Computed values

Calculations on a suspended 1.32 nm diameter [111]-oriented nanowire of cubic cobalt silicide CoSi (P213, cubic) (98 atoms per repeat, as Co49Si49, 300 K, current along the wire, by projection on atomic spheres) with r2SCAN (remark: magnetic here, unlike the bulk, perhaps spuriously; very sensitive to the Fermi level) yield a ballistic conductance projected onto the under-coordinated atoms, normalised to the total of 55.0 %.